Simulation summary

B3LYP-D4/C-PCM gives the transition state in the aqueous cleavage of the As-O bond of As(OH)2-OAs(OH)2 (a cluster model of the native oxide of a III-V compound of As) by HCl (3 further explicit waters, etchant at 1 mol/L, its parts already together, direct path with no adduct; at this point: As-Cl forms, As-O breaks and H transfer) an As–O_LG distance (LG: leaving group) of 2.057 Å, an imaginary frequency magnitude of 638 cm⁻¹, a forming As–Cl bond distance of 2.612 Å and an angle between the forming bond and the leaving-group bond of 171 °.
LAK on r²SCAN geometries gives a Ga atom (bonded to 4 O at 1.81 to 1.91 Å) in non-crystalline In–Ga–Zn oxide with [In]:[Ga]:[Zn] = 3:2:1 (defect-free, melt-quenched sample 1) (remark: such values missed their lab check; a learned potential made the glass) a ⁷¹Ga NMR quadrupolar coupling parameter C_Q of 18.0 MHz.
transition-state theory on RPBE with r²SCAN+rVV10's prefactor gives a single Co adatom on Cu(111) with 0.25 ML Si substituted into the top layer (remark: not checked against measurements; the added element's arrangement is assumed) a jump rate per path along the easiest diffusion direction at 25 °C of 2200 s⁻¹, a jump rate per path along the easiest diffusion direction at 100 °C of 150000 s⁻¹, a jump rate per path along the easiest diffusion direction at 250 °C of 1.9e+07 s⁻¹ and a jump rate per path along the easiest diffusion direction at 400 °C of 2.7e+08 s⁻¹.
r²SCAN+rVV10 predicts that the reaction SiH3CH3(g) → SiH3* + CH3* (dissociative adsorption) at the two atoms of one dimer (bare Si and bare Si) on otherwise H-terminated Si(001)-(2×1) (2.36 nm² surface cell) (remark: this method missed its lab check on barriers) has an activation energy with respect to the adsorbed reactant of 1.27 eV, an ETS relative to separated reactants of 0.79 eV, an activation energy of the reverse reaction of 3.16 eV and an overall barrier height, largest energy difference between any state and a later, higher one of 1.27 eV.
r²SCAN+rVV10 gives the band of the bend of OH bonded to three Hf (mixed with the bend of OH bonded to two Hf; antisymmetric Hf-O stretch of O bonded to three Hf; the lower in wavenumber of 2 such; one mode per cell) at the reacting site after the step O-H* + HfCl4 → O-HfCl3* + HCl on hydroxylated monoclinic HfO2(001), with 7.6 bridging OH per nm² (1.1 nm² cell) (remark: not checked against measurements; the product may have lower forms; less sure, as it couples to atoms that were held) an integrated IR absorption intensity per cell, polarised along the surface normal of 0.0 km/mol.
LAK on r²SCAN geometries predicts that an O atom (bonded to 1 In and 2 Ga; 2.25 Å from the defect) at interstitial H (charge +1; as a hydroxyl; nearest metals Ga at 2.4 Å, Ga at 2.5 Å, Zn at 2.7 Å, Ga at 3.0 Å and Ga at 3.1 Å) in glassy InGaZnO4 (remark: such values missed their lab check; a learned potential made the glass) has a ¹⁷O quadrupole coupling constant (C_Q) of 3.25 MHz.
r²SCAN+rVV10 predicts that the reaction GeH2(g) → GeH2* (addition to dangling bonds; the Ge atom bridges the two sites) at the two atoms of one dimer (bare Ge and bare Ge) on clean Ge(001)-2×1 (2.56 nm² cell) (remark: not checked against measurements) has a reaction energy with the separated reactants as the zero of energy, to the product of -2.58 eV.
transition-state theory on optB88-vdW//r²SCAN+rVV10 predicts that the reaction Ru(tmm)(CO)3 → Ru(tmm)(CO)2* + CO* (Ru(tmm)(CO)3 = tricarbonyl(trimethylenemethane)ruthenium) at a full inhibitor layer of aniline (bound by aniline → C6H6N* + H*; 2.7 per nm²), less one molecule per cell, on bare NiSi(010) slab cut from the Pnma cell with b as its shortest edge (surface cell area 1.13 nm², p = 10 Pa) (remark: not checked against measurements; from a constrained structure, not a true saddle; other bonds change too; the product can fall back, so it assumes a further step that takes 1 s; the slab has a lower form; the top may be a constrained point on the way into the layer; with estimated vibrations) has a lg(r_net / s⁻¹) per site, competing pathways excluded, T = 150 °C of -1.9, a lg(r_net / s⁻¹) per site, competing pathways excluded, T = 250 °C of -3.7 and a lg(r_net / s⁻¹) per site, competing pathways excluded, T = 350 °C of -5.6.
PBE0-D3(BJ) gives the gas-phase reaction Mo(CH2CHCH2)4 → MoH(CH2CHCH2)3 + CH2CCH2 (remark: not checked against measurements) a ΔrH(298 K) of 199.4 kJ/mol and an entropy of reaction at 298 K and 1 bar of 217 J/(mol K).
rev-vdW-DF2 gives Nb(cyclo[CCHCHCHCH])(CO)4 adsorbed on Si-terminated NbSi2(10-12) (remark: the surface itself rearranges; some starts fell apart, so it may be short-lived) a longest Nb-C bond length in the adsorbate of 2.48 Å, a d_max(C-C) within the adsorbate of 1.45 Å and a longest C-O bond length in the adsorbate of 1.36 Å.
ωB97M-V//ωB97X-D3(BJ) predicts that gaseous TiMeCl3 (name: trichloro(methyl)titanium) has a proportion of C 2p character in the vertically ionised molecular orbital of 61 %, a proportion of Ti 3d character in the vertically ionised molecular orbital of 26 %, a proportion of H 1s character in the vertically ionised molecular orbital of 4 % and a root-mean-square radius of the orbital emptied on vertical ionisation of 1.3 Å.
transition-state theory on r²SCAN+rVV10 gives MoCl5 adsorbed on clean TiSi2(001) with the C54 structure (surface cell area 1.57 nm², p = 10 Pa) (remark: not checked against measurements; the slab has a lower form) a lg θeq for molecular adsorption at 250 °C, with no reactions considered of 0.0.